Simulation summary

Task: estimate the DFT-PBEsol result for SnGeSi4 [P-1].
Answer: ρ<sub>calc</sub> 3.736 g/cc, mean NN distance 2.392 angstrom, unit cell dimension a 6.904 angstrom, b 6.910 angstrom, c-axis length 6.920 angstrom and average distance from Ge to its 4 nearest neighbors 2.457 angstrom

Task: estimate the DFT-PBE result for α-Ga<sub>2</sub>O<sub>3</sub> [R-3c, #167].
Answer: ρ<sub>calc</sub> 6.160 g/cc, mean NN distance 1.955 angstrom, unit cell dimension a 5.066 angstrom, c-axis length 13.64 angstrom and average distance from Ga to its 6 nearest neighbors 2.032 angstrom
Measurements on Ga2O3 (R-3c) find a density of 6.4762 g/cm³ (α (corundum), 297 K, X-ray density) and a = 4.979, c = 13.429 Å (α (corundum type), 297 K, X-ray diffraction).

Q: What does DFT-PBE give for Ga<sub>4</sub>Sb<sub>2</sub>AsP [P-42m, #111]?
A: The ρ<sub>calc</sub> is 5.020 g/cc, the mean NN distance is 2.512 angstrom, the unit cell dimension a is 5.917 angstrom, the c-axis length is 5.936 angstrom, the average distance from As to its 4 nearest neighbors is 2.529 angstrom and the average distance from Sb to its 4 nearest neighbors is 2.642 angstrom.

Task: estimate the DFT-PBE result for Ba<sub>3</sub>SrZr<sub>4</sub>O<sub>12</sub> [Pm, #6].
Answer: ρ<sub>calc</sub> 5.861 g/cc, mean NN distance 2.245 angstrom, unit cell dimension a 5.965 angstrom, b 8.409 angstrom, c-axis length 5.968 angstrom and conventional-cell β 90.28 degrees

Q: What does DFT-PBEsol give for Al<sub>2</sub>InGaO<sub>6</sub> [R3, #146]?
A: The ρ<sub>calc</sub> is 5.720 g/cc, the mean NN distance is 1.911 angstrom, the unit cell dimension a is 5.021 angstrom, the c-axis length is 13.34 angstrom, the average distance from In to its 6 nearest neighbors is 2.180 angstrom and the average distance from Ga to its 6 nearest neighbors is 2.015 angstrom.

Q: What does DFT-PBEsol give for HfC [I4/mmm, #139]?
A: The ρ<sub>calc</sub> is 12.96 g/cc, the mean NN distance is 2.302 angstrom and the average distance from Hf to its 6 nearest neighbors is 2.303 angstrom.
Measurements on HfC (Fm-3m) find a density of 12.6 g/cm³ (298 K).

Task: estimate the DFT-PBEsol result for TiV<sub>2</sub>TaSi<sub>4</sub> [Pmm2, #25].
Answer: ρ<sub>calc</sub> 6.532 g/cc, mean NN distance 2.562 angstrom and average distance from Ta to its 12 nearest neighbors 2.749 angstrom

Q: What does DFT-PBE give for W2TeCrO12 [Pm, monoclinic]?
A: The ρ<sub>calc</sub> is 5.590 g/cc, the mean NN distance is 1.806 angstrom, the unit cell dimension a is 3.916 angstrom, the b is 5.298 angstrom, the c-axis length is 10.58 angstrom and the conventional-cell β is 90.10 degrees.

Q: What does DFT-PBEsol give for YScAl<sub>2</sub>N<sub>4</sub> [Cmmm, #65]?
A: The ρ<sub>calc</sub> is 4.650 g/cc, the mean NN distance is 2.189 angstrom, the unit cell dimension a is 6.273 angstrom, the b is 8.859 angstrom, the c-axis length is 3.134 angstrom and the average distance from Sc to its 6 nearest neighbors is 2.163 angstrom.

Task: estimate the DFT-PBE result for ordered Si<sub>0.625</sub>Ge<sub>0.375</sub> [P-43m, #215].
Answer: ρ<sub>calc</sub> 3.456 g/cc, mean NN distance 2.395 angstrom, unit cell dimension a 5.563 angstrom, average distance from Ge to its 4 nearest neighbors 2.418 angstrom and average distance from Si to its 4 nearest neighbors 2.403 angstrom

Task: estimate the DFT-PBE result for Ta<sub>2</sub>Ag<sub>3</sub>W<sub>3</sub> [R-3m, #166].
Answer: ρ<sub>calc</sub> 15.08 g/cc, mean NN distance 2.805 angstrom, unit cell dimension a 9.155 angstrom, c-axis length 5.631 angstrom, average distance from Ta to its 8 nearest neighbors 2.807 angstrom and average distance from Ag to its 8 nearest neighbors 2.807 angstrom

Task: estimate the DFT-PBEsol result for MgCd<sub>2</sub>ZnTeS<sub>3</sub> [P1, #1].
Answer: ρ<sub>calc</sub> 4.502 g/cc, mean NN distance 2.433 angstrom, unit cell dimension a 5.846 angstrom, b 5.857 angstrom, c-axis length 7.087 angstrom and average distance from Te to its 4 nearest neighbors 2.714 angstrom

Task: estimate the DFT-PBEsol result for CaMgScGe<sub>2</sub> [Cmmm, #65].
Answer: ρ<sub>calc</sub> 4.031 g/cc, mean NN distance 2.736 angstrom, unit cell dimension a 9.823 angstrom, b 10.19 angstrom, c-axis length 4.191 angstrom and average distance from Sc to its 6 nearest neighbors 2.915 angstrom

Q: What does DFT-PBEsol give for ScHf<sub>2</sub>ZrN [Cmcm, #63]?
A: The ρ<sub>calc</sub> is 9.285 g/cc, the mean NN distance is 2.359 angstrom, the unit cell dimension a is 3.169 angstrom, the b is 11.96 angstrom, the c-axis length is 9.575 angstrom and the average distance from Zr to its 2 nearest neighbors is 2.397 angstrom.

Q: What does DFT-PBE give for Ta<sub>3</sub>Hf<sub>4</sub>TiSi<sub>8</sub> [Pmm2, #25]?
A: The ρ<sub>calc</sub> is 9.423 g/cc, the mean NN distance is 2.638 angstrom, the unit cell dimension a is 3.673 angstrom, the b is 7.555 angstrom, the c-axis length is 9.714 angstrom and the average distance from Ti to its 12 nearest neighbors is 2.893 angstrom.

Task: estimate the DFT (r2SCAN) result for W3Mo2Ru [Amm2].
Answer: ρ<sub>calc</sub> 15.01 g/cc, mean NN distance 2.675 angstrom, unit cell dimension a 4.462 angstrom, b 3.151 angstrom, c-axis length 13.29 angstrom and average distance from Mo to its 8 nearest neighbors 2.727 angstrom

Q: What does DFT-PBE give for In<sub>2</sub>Ga<sub>3</sub>AlP<sub>6</sub> [C2, #5]?
A: The ρ<sub>calc</sub> is 3.997 g/cc, the mean NN distance is 2.419 angstrom, the unit cell dimension a is 5.668 angstrom, the b is 16.90 angstrom, the c-axis length is 5.652 angstrom and the conventional-cell β is 90.01 degrees.

Q: What does DFT-PBE give for InGaS3 [R3c]?
A: The ρ<sub>calc</sub> is 4.485 g/cc, the mean NN distance is 2.437 angstrom, the unit cell dimension a is 6.447 angstrom, the c-axis length is 17.33 angstrom, the average distance from In to its 6 nearest neighbors is 2.641 angstrom and the average distance from Ga to its 6 nearest neighbors is 2.534 angstrom.

Task: estimate the DFT-PBEsol result for Nb<sub>3</sub>WC<sub>4</sub> [Pm-3m, #221].
Answer: ρ<sub>calc</sub> 9.822 g/cc, mean NN distance 2.210 angstrom, unit cell dimension a 4.420 angstrom, average distance from Nb to its 6 nearest neighbors 2.210 angstrom and average distance from W to its 6 nearest neighbors 2.210 angstrom

Task: estimate the DFT-PBEsol result for AlIn<sub>2</sub>Ga<sub>3</sub>Sb<sub>6</sub> [C222, #21].
Answer: ρ<sub>calc</sub> 6.856 g/cc, mean NN distance 2.833 angstrom, unit cell dimension a 3.147 angstrom, b 23.44 angstrom, c-axis length 7.854 angstrom and average distance from In to its 6 nearest neighbors 3.053 angstrom

Task: estimate the DFT-PBEsol result for Nb<sub>2</sub>O<sub>5</sub> [Pmmn, #59].
Answer: ρ<sub>calc</sub> 4.536 g/cc, mean NN distance 1.860 angstrom, unit cell dimension a 3.819 angstrom, b 12.89 angstrom, c-axis length 3.953 angstrom and average distance from Nb to its 6 nearest neighbors 2.003 angstrom
In experiments on Nb2O5 (phase not stated), the density is 4.5 g/cm³.

Task: estimate the DFT (r2SCAN) result for Ga<sub>4</sub>AlP<sub>2</sub>As<sub>3</sub> [Cm, #8].
Answer: ρ<sub>calc</sub> 4.527 g/cc, mean NN distance 2.392 angstrom, unit cell dimension a 20.51 angstrom, b 3.949 angstrom, c-axis length 5.578 angstrom and conventional-cell β 105.8 degrees

Q: What does DFT-PBEsol give for Mg<sub>2</sub>Be<sub>4</sub>P<sub>3</sub>N [Cm, #8]?
A: The ρ<sub>calc</sub> is 2.528 g/cc, the mean NN distance is 2.055 angstrom, the unit cell dimension a is 13.13 angstrom, the b is 3.507 angstrom, the c-axis length is 5.986 angstrom and the conventional-cell β is 114.0 degrees.

Task: estimate the DFT-PBEsol result for Ga<sub>3</sub>AlAs<sub>2</sub>N<sub>2</sub> [Pm, #6].
Answer: ρ<sub>calc</sub> 5.316 g/cc, mean NN distance 2.073 angstrom, unit cell dimension a 5.825 angstrom, b 3.577 angstrom, c-axis length 6.206 angstrom and conventional-cell β 90.45 degrees